First-principles data

Zn-Hf co-doped wurtzite AlN with 25% Zn and 25% Hf on the cation sites, 0 GPa, Al24Zn12Hf12N48 quasirandom supercell, single configuration, one polar domain by r2SCAN+rVV10 (remark: not checked against measurements) => piezoelectric constant e33 2.94 C/m², piezoelectric constant e31 -0.58 C/m², piezoelectric constant e15 -0.28 C/m², piezoelectric constant e31,f of a clamped film -2.46 C/m²